First-principles data

formula; symmetry; system; measured; theory; remark; result
MgNiP2O7; #5; -; -; r2SCAN+U; -; "max. atomic moment 1.72 μB; Js 0.00 T; energy of the lowest non-ferromagnetic order relative to the ferromagnetic state -1 meV per magnetic atom"
Ir2Ga2Si; P-3m1; (0001) surface; -; DFT (PBEsol); -; vacuum work function 4.56 eV
Bi3O4F2; #136; element: Bi; -; r2SCAN meta-GGA; -; avg. screening shift (Bi 4f7/2) 0.54 eV
Y4CoGa3W4O24; #1; -; -; r2SCAN+rVV10; -; bulk modulus K 193 GPa
hafnium zirconium aluminum silicide HfZrAl5Si; #25; -; -; r2SCAN meta-GGA; -; "crystallographic density Dx 5.37 g cm⁻³; E_hull (compound itself excluded from the hull) 16 meV/atom; cohesive energy 4.80 eV/atom; DOS(EF) 0.19 per eV per atom"
strontium calcium oxide SrCaO2; #166; -; -; r2SCAN meta-GGA; -; average volume per atom 15.4 Å3/atom
calcium titanium oxide Ca2TiO4; #227; -; -; HSE06 hybrid DFT; -; magnetization M 0.00 μB per atom
WMoSe2S2; #187; carriers: electrons, per-atom: 0.05; -; DFT (PBEsol); -; "superconducting Tc for n-type doping of 0.05 electrons/atom 11.4 K; anisotropic Tc at a doping of 0.05 electrons per atom 11.4 K; λ at an electron doping of 0.05 e/atom 1.00; α²F-weighted log-average phonon energy with 0.05 extra electrons per atom 13.8 meV"
GaSbO4; Cmmm; -; -; r2SCAN meta-GGA; -; "αV/3 at 300 K (r2SCAN, full QHA) 5.4 ppm/K; r²SCAN fraction of the positive part of CTE(300 K) compensated by modes with γi < 0 1 %; r2SCAN lattice thermal conductivity to linear CTE ratio κL/α at 300 K 6.22 MW/m"
La2MgHfO6; P21/c; temperature: 600; -; r2SCAN meta-GGA; -; "phonon thermal conductivity κph in the direction where it is highest, from the Boltzmann equation with r2SCAN at 600 K 2.36 W/(m K); directionally averaged lattice thermal conductivity κl at 600 K for a monoisotopic composition (Peierls–Boltzmann equation, r2SCAN) 2.24 W/(m K); r2SCAN BTE 4ph share of heat-carrying phonon scattering at T = 600 K 8.7 %; thermal-conductivity-weighted median phonon mean free path at 600 K from r2SCAN BTE calculations 26.3 nm; a-axis lattice thermal conductivity at 600 K (r2SCAN, phonon BTE) 2.34 W/(m K); lattice thermal conductivity along the b axis at 600 K (BTE, r2SCAN) 2.00 W/(m K)"
strontium calcium cobalt nitride SrCaCo2N2; #47; -; -; r2SCAN meta-GGA; -; "max. atomic moment 1.36 μB; Js 0.00 T; energy of the lowest non-ferromagnetic order relative to the ferromagnetic state -319 meV per magnetic atom"
hafnium zirconium nitride HfZr3N4; #164; spin-orbit: if heavy; -; the Boltzmann equation for a metal (on r2SCAN's electron-phonon coupling, with PBEsol's spin-orbit correction); -; "ρph(300 K) 31.96 micro-ohm cm; electrical resistivity due to phonon scattering at 300 K in the direction of highest conductivity (r²SCAN plus any spin-orbit coupling correction) 19.22 micro-ohm cm; resistivity anisotropy ρ_max/ρ_min (r2SCAN, with any spin-orbit correction) 2.49; electronic mean free path ℓ at T = 300 K from r²SCAN, with any spin–orbit coupling correction included 21.4 nm; electron transport relaxation time τtr at 300 K (Drude model, r2SCAN, incl. any SOC correction) 37.3 fs; electrical resistivity of a square nanowire 8 nm wide at 300 K (r2SCAN, with any SOC correction) 43.2 micro-ohm cm"
Cu-Cd compound CuCd; #221; -; -; r2SCAN+rVV10; -; "shear modulus μ 33 GPa; E-modulus 90 GPa"
indium sulfide In3S4; #65; (310) slab; -; r2SCAN meta-GGA; -; vacuum work function 4.81 eV
KNaTaWO6; #100; -; -; r2SCAN meta-GGA; -; "crystallographic density Dx 7.14 g cm⁻³; E_hull (compound itself excluded from the hull) 22 meV/atom; cohesive energy 6.08 eV/atom; DOS(EF) 0.15 per eV per atom"
DyErNi3P3O; #129; -; -; r2SCAN meta-GGA; -; formation energy -1.57 eV/atom
MoBO3; #167; -; -; r2SCAN, at 300 K with vibrations; -; phonon-corrected volume V at 300 K from the r2SCAN meta-GGA 10.10 Å3/atom
magnesium zinc arsenide MgZn2As2; #137; spin-restricted; -; HSEsol; -; "calculated smallest direct gap 0.92 eV; crystallographic density Dx 4.84 g cm⁻³"
Cs5GeSbAs2; #62; -; -; r2SCAN meta-GGA; -; "a-axis lattice thermal conductivity at 300 K (r2SCAN, phonon BTE) 0.16 W/(m K); lattice thermal conductivity along the b axis at 300 K (BTE, r2SCAN) 0.28 W/(m K); κph ∥ c (300 K, BTE, r2SCAN) 0.20 W/(m K); thermal-conductivity-weighted median phonon mean free path at 300 K from r2SCAN BTE calculations 3.4 nm; directionally averaged lattice thermal conductivity κl at 300 K for a monoisotopic composition (Peierls–Boltzmann equation, r2SCAN) 0.22 W/(m K); r2SCAN BTE 4ph share of heat-carrying phonon scattering at T = 300 K 17.4 %"
Pb4HfSn2TeO13; P21; (001) surface; -; r2SCAN meta-GGA; -; surface energy 1.03 J/m2
Ti2Ta; I4/mmm; (103) surface; -; DFT-LDA; -; vacuum work function 4.60 eV
Al3Si9O3N13; #176; -; -; r2SCAN meta-GGA; -; formation energy -1.64 eV/atom
hafnium titanium telluride Hf2TiTe2; #139; -; -; r2SCAN+D4; -; "crystallographic density Dx 8.94 g cm⁻³; E_hull (compound itself excluded from the hull) 10 meV/atom; DOS(EF) 0.38 per eV per atom"
Cu3HgZn2GaSiTe8; #81; temperature: 600, bands: hse06, doping: 19; -; Boltzmann transport at a constant relaxation time (r2SCAN's bands fitted to HSE06's, with spin-orbit coupling); -; "CRTA Seebeck coefficient α at 600 K for 10¹⁹ cm⁻³ electron doping -195 μV K⁻¹; electron conductivity effective mass at 600 K and a carrier concentration of 10¹⁹ cm⁻³ 0.22 m0; Nv*K* (n-type, 10¹⁹ cm⁻³, 600 K) 0.9; maximum n-type power factor at 600 K (τ = 10 fs) 6.1 μW/(cm K²); doping-optimised n-type power factor along the most favourable axis at 600 K for a 10 fs scattering time 6.3 μW/(cm K²); ratio of the maximum n-type power factor along the best axis to the worst-axis power factor at the same carrier concentration and 600 K 1.1"
mercury molybdenum oxide Hg2Mo2O7; #2; -; -; an independent-particle absorption spectrum (r2SCAN, shifted to HSE06's gap); -; "calculated energy of the absorption threshold above the fundamental gap 0.23 eV; birefringence at 589 nm 0.527; refractive index at a wavelength of 589 nm 2.53"
scandium aluminum nitride ScAl4N5; #160; (11-23) slab; -; r2SCAN meta-GGA; may be polar; surface energy 2.31 J/m2
rock-salt tin telluride; #225; (111) slab; -; r2SCAN+rVV10; -; surface energy 0.39 J/m2
wurtzite lanthanum nitride; #186; -; LaN (Fm-3m): formation enthalpy -301.7 kJ/mol, or -1.5633 eV/atom (298 K); r2SCAN meta-GGA; -; formation energy -1.50 eV/atom
RbB2PO6; #122; (001) slab; -; r2SCAN meta-GGA; -; surface energy 0.22 J/m2
CaLa2Si2S2; #166; spin-orbit: if heavy; -; r2SCAN meta-GGA; -; "phonon-limited resistivity along the most conductive direction at 300 K 22.96 micro-ohm cm; electrical resistivity anisotropy ratio (max/min) 555.81; r2SCAN Ziman electron-phonon resistivity at 77 K, SOC-corrected where applicable 3.98 micro-ohm cm; relative increase in electron-phonon resistivity with temperature at 300 K in r²SCAN (spin-orbit correction included, if any) 0.400 % per K; electron transport relaxation time τtr at 300 K (Drude model, r2SCAN, incl. any SOC correction) 10.6 fs; plasma frequency (r2SCAN, with any SOC correction) 3.66 eV"
YTiWO5N; #33; (210) slab; -; r2SCAN meta-GGA; -; surface energy 1.33 J/m2
RbWSbO6; #46; (100) slab; -; r2SCAN meta-GGA; -; surface energy 1.13 J/m2